Calculated properties

crystal; symmetry; case; functional; remark; result
PtRuP; -; thin (110)-oriented layer, about 8 Å thick, with gold in place of the outermost platinum; DFT-LDA; -; work function 5.10 eV
orthorhombic CdBe₂Se₃; Fdd2, #43; -; HSE; -; "calculated maximum bandgap in the neighbourhood of the Fermi energy 3.374 eV; calculated highest occupied to lowest unoccupied eigenvalue gap 3.374 eV"
tetragonal Co₂TiSc; P4/mmm, #123; (110) facet, t_film = 4.2 Å; rMS-RPBEl; doubtful; "average DOS within approximately ±0.2 eV of the Fermi level 0.805 states/eV per atom; DOS spin polarization near EF -28.13 %; max. atomic spin moment ms 1.044 μ_B"
tetragonal Al₂CoS₄; I4₁/amd, #141; Ge(Al), substitution level 1/8; r²SCAN; not the ground state; energy of substitution 2.81 eV